DFT results

When SnRbCsI6 (No. 216) is calculated with LDA (VWN) (remark: doubtful: it includes the strain energy of another functional's geometry), the Cs2SnI6–Rb2SnI6 mixing energy (Fm-3m endmembers as reference) is 0.290 meV per atom.